First-principles data

When MgZnSi2Sb4 (No. 82) is calculated with MACE-MPA-0 (machine-learned potential) (remark: without LO-TO splitting), the highest-frequency Γ mode without LO–TO splitting is 304 1/cm.